Calculated properties

ωB97X-D3(BJ) gives the gas-phase protolysis Al(CH<sub>3</sub>CH(CH<sub>3</sub>)O)(CH<sub>3</sub>)<sub>2</sub> + HBr → Al(CH<sub>3</sub>)<sub>2</sub>Br + CH<sub>3</sub>CH(CH<sub>3</sub>)OH an entropy change of the reaction at 298 K and 1 bar of 18.5 J/(mol K) and a ZPE contribution to the enthalpy of reaction of 12.0 kJ/mol.
DFT-HSE06 gives Ga on Hf's site next to Ti on Hf's site in HfZrO4 (Pc) (polar orthorhombic phase, Hf and Zr in alternate (001) planes, charge 0, spin 1/2, about C1 symmetry, nucleus: Ti with 7 O at 1.85 to 2.38 Å, part of the defect, 1.85 Å from the atom with the most spin) (remark: transition-metal guests' couplings missed their lab check; a lower, rearranged state exists; the orbital term is left out, and may be large) an axial component of the ⁴⁷Ti hyperfine tensor, (A∥ − a<sub>iso</sub>)/2 of 0.25 MHz.
DFT-r2SCAN predicts that migration of the bromine interstitial in orthorhombic IrSi (No. 62) (at rest Br takes a site of Si and pushes that atom out, at the highest saddle for diffusion in three dimensions, Br next to 4 Si and 2 Ir, host Si displaced off the lattice sites) has a lower vibrational energy ħω of Br perpendicular to the migration path (host atoms fixed) of 20 meV and a higher Br vibrational frequency ħω normal to the jump path in a rigid host lattice of 30 meV.
r2SCAN+rVV10 gives RuCp2 adsorbed on bare tetragonal SrTiO3(001), TiO2-ended (coverage 0.83 per nm², intact) (remark: not checked against measurements; the real surface's reconstruction is left out) an energy of adsorption, negative when adsorption is favorable of -0.92 eV.
r2SCAN+rVV10 gives the Si(111) surface with every top-layer Si capped by one OH, after 5.2 OH per nm² are exchanged for F (1.15 nm² cell) a mean QTAIM (Bader) atomic charge in the starting surface, surface Si subsequently bonded to 1 added F of 0.88 e, a mean net atomic charge (Bader) after modification, surface Si with 1 added F neighbors of 0.83 e, an average initial length of the Si–Si back bonds left unbroken by the modification, for surface Si atoms that bond to 1 added F of 2.351 Å and a ⟨d(Si–Si)⟩ of the intact back bonds after modification for surface Si bonded to 1 of the added F atoms of 2.345 Å.
ωB97M-V/SMD//B3LYP-D4 gives the Si-N bond-breaking reaction in wet etching of silicon nitride (modeled as a Si(NH<sub>2</sub>)(OH)<sub>2</sub>-N(SiH<sub>3</sub>)<sub>2</sub> cluster) by aqueous OH⁻ with N(CH<sub>3</sub>)<sub>4</sub>⁺ (3 further explicit waters, etchant at 1 mol/L, its parts already together, associative path) (remark: this method missed its lab check; in ωB97M-V/SMD it lies below a neighboring minimum, so is no barrier from that side) a Gibbs free energy of TS3 (H transfer) relative to the separated reactants at 25 °C of 1.7 kJ/mol.
r2SCAN ΔSCF on r2SCAN+rVV10 geometries gives a Cl atom (bonded to 2 Hf of the surface) of reacted TaCl5 (split into Cl4Ta (on Hf and O) and Cl (on Hf)) on bare monoclinic-phase HfO<sub>2</sub> (001) substrate (coverage 0.95 per nm²) (remark: not checked against measurements; the surface is metastable, as it has a lower form; other products may be lower) a core-level Cl 2p3/2 binding-energy shift relative to Cl bonded to Ta in gaseous TaCl<sub>5</sub>, a mean over 5 such atoms of -1.63 eV, an initial-state term of the Cl 2p3/2 core-level binding-energy shift relative to Cl with an Ta neighbour in gaseous TaCl<sub>5</sub>, averaged over 5 such atoms of -0.59 eV and a screening contribution to the Cl 2p3/2 CLS with respect to Cl bonded to Ta in TaCl<sub>5</sub>(g), averaged over 5 such reference atoms of -1.04 eV.
HSE06 on r2SCAN geometries predicts that an O atom (bonded to 3 In; 3.27 Å from the defect) at interstitial H (charge +1; as a hydroxyl; nearest metals Zn at 2.5 Å, In at 2.6 Å, In at 2.6 Å, In at 3.0 Å and Zn at 3.2 Å) in amorphous oxide of In and Zn in the atomic ratio 5:1 (remark: such values missed their lab check; a learned potential made the glass) has a ¹⁷O QCC (C_Q) of 4.41 MHz.
DFT-r2SCAN gives InSb (F-43m) with Tl on 3.12% of the In sites (4.5×10²⁰ cm⁻³) (periodic array of neutral dopants, at the undoped r2SCAN+rVV10 lattice, site symmetry -43m) (remark: not checked against measurements) a mean radius R<sub>1</sub> of the first coordination shell of Tl of 2.862 Å, a Tl off-centering distance of 0.00 Å and an avg. NN bond length of the replaced host atom (undoped) of 2.824 Å.
DFT-PBEsol predicts that diffusion of V_Ta along the (11-21) twin interface in TaN (WC type) (remark: not checked against measurements) has an E<sub>m</sub> along [1-100] of 2.47 eV, an E<sub>m</sub> along [11-2-6] of 2.47 eV, a minimum migration barrier over directions, relative to the bulk value of 0.60 eV and a migration barrier in the easiest direction minus the bulk's, plus the segregation energy of -0.43 eV.
DD-r2SCAN gives the Pd<sub>Ga</sub> defect in CuAu-type InGaAs<sub>2</sub> (net spin 1 μB at charge 0 and 0 μB at charge -1) (remark: such values missed their lab check) a vertical optical emission energy, conduction band to defect, charge 0 before capture of 0.10 eV, a vertical photoionisation energy for electron release from charge state -1 of 0.35 eV, a classical (Franck-Condon) emission energy for radiative hole capture at charge -1 of 0.30 eV and a vertical excitation energy from the VBM to the defect level, initial charge state 0 of 0.55 eV.
TASK predicts that nitrogen substituting for oxygen near the interface of amorphous HfO<sub>2</sub> on amorphous InGa<sub>3</sub>Zn<sub>2</sub>O<sub>8</sub> (1.1 Å into the amorphous HfO2 from interface 1, at a site bonded to 3 Hf) (remark: one site in one model; a metastable level in HSE06; the same calculation in HSE06 missed its lab check) has a thermodynamic transition level ε(0/-1) relative to the valence band maximum of amorphous InGa<sub>3</sub>Zn<sub>2</sub>O<sub>8</sub> of 1.19 eV.
rev-vdW-DF2 gives an ordered monolayer of the phosphonic acid C11H26NO3P (R-PO(OH)2 → RPO3H* + H*, R = 11-aminoundecyl, H* on a surface anion) on bare (101) surface of anatase TiO<sub>2</sub> (5.17 molecules per nm², 2 per cell) (remark: this kind of calculation missed its lab check; such tilts were far too large; protons moved, so the layer isn't quite the equation's product) an average angle between the molecular tails and the surface normal of 25.5 °.
r2SCAN+rVV10 predicts that a top Al atom (originally bonded to 6 F) carrying 3 tfac (the surface has 3 F fewer; tfac = trifluoroacetylacetonate) on α-AlF3(01-12) at its sixfold site (1.92 nm² cell) (remark: a state may be metastable) has a Bader partial charge on the aluminum atom of 2.64 e, a Q<sub>Bader</sub>(ligands, total) of -2.53 e, an outward atomic displacement of Al of 1.76 Å, a shortest aluminum–surface bond length of 1.75 Å and a no. of Al-surface bonds left of 2.
r2SCAN+rVV10 gives the band of the O-H stretch of hydrogen-bonded OH bonded to Ga and In (one mode per cell) at the reacting site before the step O-MoO2Cl* + H2O → O-MoO2(OH)* + HCl (earlier: MoO2Cl2 binds at O-H and loses Cl as HCl) on a-InGaZnO<sub>4</sub> (6.9 OH/nm²) (1.2 nm² cell) (remark: such values missed their lab check in r2SCAN+rVV10; one small patch, and a learned potential made the glass) a harmonic wavenumber of 3372 cm-1 and an ω<sub>harm</sub> (D in place of H) of 2459 cm-1.
a mean-field microkinetic model on RPBE//rev-vdW-DF2 (worse than guessing on published processes) predicts that thermal ALD of Mo on Mo(111) using MoOCl<sub>4</sub> and B<sub>2</sub>H<sub>6</sub> (doses: 10 Pa for 2 s then 100 Pa for 10 s, with 5 s purges) (remark: this model missed its lab check; saturation is unsure, as dense layers rebuild the surface; self-limited growth, with solid MoB favoured) has a net areal density of Mo atoms added per cycle at 200 °C of 0.46 atoms/nm².
ωB97M-V//ωB97X-D3(BJ) predicts that gaseous B(iPr)2 (name: diisopropylboron) (remark: not checked against measurements) has an AIE of 5.56 eV.
DFT-r2SCAN gives an O atom (bonded to 2 Ga and 1 Zn; 2.64 Å from the defect) at interstitial H (charge -1; as H on metal; nearest metals Ga at 1.6 Å, In at 2.1 Å, Zn at 2.9 Å, Zn at 3.4 Å and Zn at 3.4 Å) in a-InGaZnO (In:Ga:Zn = 1:2:1) (remark: such values missed their lab check; a learned potential made the glass; usually not the lowest form at this charge; includes a lasting rearrangement of the glass) a ¹⁷O QCC (C_Q) of 4.64 MHz and a η<sub>Q</sub> of 0.84.
r2SCAN ΔSCF gives a Ga atom (with a share of the trapped electrons; neighbours O at 1.83, 1.85 and 1.99 Å; nearest metal Ga at 2.42 Å; 1.27 Å from the defect) at an O vacancy (charge 0; the missing O was bonded to 2 Ga and 1 Zn; nearest metals Ga at 1.3 Å, Ga at 1.5 Å, Zn at 2.6 Å, Zn at 3.1 Å and Zn at 3.1 Å) in amorphous oxide of Ga and Zn in the atomic ratio 1:5 (remark: not checked against measurements; a learned potential made the glass) a Ga 2p core-level binding energy shift relative to the Ga average in the defect-free film of -0.51 eV.
HSE06+rVV10 on r2SCAN+rVV10 geometries gives one Ta atom on free-standing pristine monolayer 1H-MoS2, at 4% biaxial tension (remark: the same calculation in r2SCAN+rVV10 missed its lab check) an E<sub>sheet</sub> + E<sub>free</sub> atom − E<sub>sheet</sub>+atom at the most stable site of 5.66 eV.
rev-vdW-DF2 on r2SCAN+rVV10 geometries gives one Br atom on free-standing graphene with a divacancy whose 4 rim atoms are replaced by N (remark: r2SCAN+rVV10 missed the one such barrier measured; partly strain, at r2SCAN+rVV10's lattice constant) a relative energy ΔE at the permeation TS (vs. free atom) of 2.23 eV, a through-sheet TS energy relative to ½ Br<sub>2</sub> of 3.46 eV and a saddle-point energy for passage through the sheet, relative to the pristine-sheet adatom of 3.09 eV.
HSE06 on r2SCAN geometries gives an In atom (neighbours O at 2.09, 2.10, 2.18, 2.21, 2.26 and 2.51 Å; nearest metal Zn at 2.96 Å; 6.87 Å from the defect) at an O vacancy holding one H (charge 0; as H on metal; the missing O was bonded to 3 In and 1 Ga; nearest metals Ga at 1.8 Å, In at 2.3 Å, In at 2.5 Å, In at 2.8 Å and In at 3.5 Å) in a-InGaZnO (In:Ga:Zn = 10:1:1) (remark: a learned potential made the glass; it may ionize in a larger cell; this form is never the stable one in HSE06) a site-projected s spin magnetisation (PAW sphere) of 0.006 electrons, an on-site p spin magnetisation within the PAW radius of 0.004 electrons and a n<sub>d</sub>↑ − n<sub>d</sub>↓ in the atom's PAW sphere of 0.001 electrons.
r2SCAN+rVV10 predicts that an O atom (in CH3O3S, which has no bond to the surface; bonded to S; accepting an H bond from N, accepting an H bond from O; one of 3 alike) of reacted MeSO3H (split into CH3O3S (with no bond to the surface) and H (on N)) on amorphous Si<sub>2</sub>N<sub>2</sub>O surface bearing 1.7 NH<sub>2</sub>, 3.4 OH and 3.4 NH nm⁻² (coverage 0.85 per nm²) (remark: one small patch, and a learned potential made the glass; the surface is metastable, as it has a lower form; other products may be lower) has an O-S bond distance of 1.47 Å, a H···acceptor distance of the hydrogen bond accepted from O of 1.68 Å, a H···acceptor distance of the hydrogen bond accepted from N of 2.04 Å and a vertical position with respect to the top non-H surface atom prior to adsorption of 0.6 Å.
r2SCAN+rVV10//rev-vdW-DF2 gives the reaction Ta((CH3)3CN)(N(CH3)2)* → Ta(N(CH3)2)* + (CH3)3CN* on Al-terminated Al3Ta(110) precovered with 17.2 Al per nm² (1.4 nm² cell) (remark: the same calculation in rev-vdW-DF2 missed its lab check on clean surfaces' barriers; the surface itself rearranges; an adsorbed state may be short-lived; the barrier may be too high, as the path starts above the reactants' lowest state; the saddle has no imaginary mode on a rigid slab; a lower path, on which other bonds change too, may exist) a reverse reaction barrier with respect to separately adsorbed products of 1.12 eV.
DFT-HSE06 gives beryllium incorporated on the silicon sublattice adjacent to vanadium incorporated on the silicon sublattice in 4H-SiC (No. 186) (4H polytype, charge -2, spin 1/2, on the hexagonal site of Si and the quasi-cubic site of Si, about Cs symmetry, nucleus: C with 3 Si at 1.86 to 1.87 Å and 1 V at 2.09 Å, 2.09 Å from the atom with the most spin) a ¹³C Fermi contact term a of -20.4 MHz, a ¹³C anisotropic hyperfine parameter b (A∥ = a + 2b) of -0.87 MHz, an atomic spin population (Voronoi partitioning) of -0.001 electrons, a l = 0 projected spin population in the atom's PAW sphere of -0.003 electrons and a spin-up minus spin-down p occupation in the atom's PAW sphere of -0.012 electrons.
harmonic transition-state theory on optB88-vdW//rev-vdW-DF2 predicts that CH<sub>3</sub>CH<sub>2</sub>OH(a) → CH<sub>3</sub>CHOH(a) + H(a) on the Ru(0001) surface with a preadsorbed fluorine density of 11.8 atoms/nm² (1.02 nm² cell) (remark: the same calculation in rev-vdW-DF2 missed its lab check on clean surfaces' barriers) has a log10 k<sub>fwd</sub> (s⁻¹) at 200 °C of -6.8, a log10 k<sub>fwd</sub> (s⁻¹) at 300 °C of -3.5 and a log10 k<sub>fwd</sub> (s⁻¹) at 400 °C of -1.1.
PBEsol ΔSCF on r2SCAN+rVV10 geometries predicts that a C atom (in C10H10Ni; bonded to H and 2 C, and to Si of the surface) of reacted NiCp2 (turned into C11H13Ni (with CH3 from the slab, on Si)) on silylated SiO<sub>2</sub> (α-cristobalite, (101) face) with 2.4 –OSi(CH₃)₃ and 2.4 residual OH per nm² (coverage 0.61 per nm²) (remark: not checked against measurements; one of several forms of this termination; other products may be lower) has a carbon 1s core-electron binding energy shift (ΔCEBE) from C bonded to 4 H in gaseous CH<sub>4</sub> of -2.19 eV.
optB88-vdW//rev-vdW-DF2 predicts that the reaction Ir(CH2CHCHCH2)(Cp)* → Ir(cyclo[CCHCHCHCH])(CH2CHCHCH2)* + H* on Ir(211) precovered with 7.7 O per nm² (1.82 nm² cell) (remark: the same calculation in rev-vdW-DF2 missed its lab check on clean surfaces' barriers) has an activation energy from the adsorbed reactant of 1.34 eV, a transition-state energy relative to the gas-phase reactant of -1.03 eV and a transition-state energy relative to that on the clean surface, both referenced to the gas phase of 2.92 eV.
DFT-r2SCAN predicts that amorphous indium gallium zinc oxide (In:Ga:Zn = 3:1:1 in atomic ratio) with interstitial fluorine (remark: a learned potential made the glass; not checked against measurements; a lower hop is often missed; one hop doesn't show how mobile it is) has a spread (standard deviation) across sites of the lowest one-hop diffusion barrier of F, charge -1 of 0.28 eV.
DFT-HSE06 predicts that the (Li<sub>Mg</sub> + Ti<sub>Mg</sub>) complex in periclase (MgO) (charge 0, spin 1/2, about Cs symmetry, nucleus: Mg with 6 O at 2.07 to 2.13 Å, 2.96 Å from the atom with the most spin, mean of 2 alike) (remark: the isotropic part lacks core polarization) has an A<sub>iso</sub>(²⁵Mg) of -0.48 MHz and a b(²⁵Mg) = (A∥ − a)/2 of -0.17 MHz.
ωB97M-V//ωB97X-D3(BJ) gives the abstraction reaction Ta(CH<sub>3</sub>)<sub>3</sub>Cl<sub>2</sub> + H → Ta(CH<sub>2</sub>)(CH<sub>3</sub>)<sub>2</sub>Cl<sub>2</sub> + H<sub>2</sub> in the gas phase (remark: this method missed its lab check on activation energies) a ΔH‡(298 K) relative to separated reactants on the doublet surface of 28.7 kJ/mol.
DFT-r2SCAN gives an O atom (bonded to 1 In and 2 Ga; 2.65 Å from the defect) (the higher in shift of 2 such) at interstitial H (charge -1; as H on metal; nearest metals Ga at 1.6 Å, In at 2.0 Å, In at 3.3 Å, Ga at 3.4 Å and Ga at 3.5 Å) in amorphous oxide of In and Ga in the atomic ratio 1:5 (remark: not checked against measurements; a learned potential made the glass; usually not the lowest form at this charge; without the cell's charged background, about 0.2 eV higher per unit of positive charge; with the core hole its sign may differ) an initial-state O 1s binding energy relative to the average for oxygen in the defect-free film of -0.67 eV and a defect-induced initial-state shift in the O 1s binding energy of the same atom of 0.05 eV.